DFT results

## Li2TlMgSbSe4 [P63mc], (21-30) surface
r2SCAN+rVV10 results
surface energy per unit area: 0.49 J/m²

## InAlS3 [P61]
HSE06 results
formation energy: -0.96 eV/atom

## tetragonal CsYH4 [P4/nbm]
r²SCAN results
calculated minimum direct band gap: 1.44 eV

## FeOsAl4 [I41/amd]
r²SCAN results
formation energy: -0.42 eV/atom